DFT results

Tl2CoVCl6 (space group Fm-3m) / r2SCAN+U / net moment 0.60 μB/atom
AcLuCl6 (space group C2) / r2SCAN+rVV10 / net moment 0.00 μB/atom